Crystal, Space group, System, Theory, Remark, Calculated smallest direct gap [eV], experiment
SnSSe, -, sheet, GGA-PBE, -, 1.361, -
TiSnS₄, -, "sheet, isotropic in-plane strain of +2%", DFT-LDA, doubtful: the gap is so narrow that the bands may be crossed or inverted, 0.544, -
trigonal ordered Al₀.₅Ga₀.₅Sb, "P3m1, no. 156", -, GW (G0W0@PBE), -, 0.844, -
monoclinic InGaAlN₃, "Cm, no. 8", -, HSE06@PBE, -, 2.250, -
zinc-blende ZnS, F-43m, -0.8% uniaxial strain along [001], PBE0@PBE, -, 3.888, "unstrained ZnS (sphalerite, F-43m): band gap = 3.6 eV"
BaSrCaMgGe2O8, P3m1, -, HSE06@PBE, -, 5.350, -
GaTiTaO6, P42nm, at 2.5 GPa, r²SCAN0, -, 4.547, -
orthorhombic KCu₂VSe₄, "Ama2, no. 40", ε_biax = -1% in the (100) plane, GGA-PBEsol, -, 0.879, -
hexagonal potassium iodide (KI), "P6₃/mmc, no. 194", -, GW (G0W0@PBE), -, 5.837, KI (Fm-3m): band gap = 6.3 eV (direct)
tetragonal TlCuZrN₂, "P4̄m2, no. 115", at the lattice parameters of TlCuTiN₂, GGA-PBEsol, doubtful: the gap is so narrow that the bands may be crossed or inverted, 0.037, -
tetragonal barium metatitanate, "P4mm, no. 99", -, GW (G0W0@PBE), -, 3.667, "smallest direct gap = 3.05 eV (tetragonal, single crystal, 298 K, from k^2 extrapolation, optical absorption edge)"
rhombohedral SrAl₂SnO₆, "R32, no. 155", at the lattice parameters of BaAl₂SnO₆, GGA-PBEsol, -, 0.666, -
trigonal zinc silicon nitride (ZnSiN₂), "P3m1, no. 156", "+1% [0001] uniaxial strain, lateral dimensions fixed", GW (G0W0@LDA), -, 1.955, -
HfWO5, Pm, -, HSE06@PBE, doubtful: the cell's symmetry or starting geometry may have kept it from a lower structure, 3.446, -
monoclinic ordered Al₀.₅In₀.₅N, "Cm, no. 8", -, MS2, -, 1.179, "Al0.5In0.5N (alloy, wurtzite, P63mc): optical gap = 2.56 eV (film, sputtered on sapphire, degenerate n-type 10^20-10^21 cm-3, Burstein-Moss shifted)"
tetragonal hafnium(IV) oxide, -, -, HSE03, -, 6.118, HfO2 (phase not stated): smallest direct gap = 5.9 eV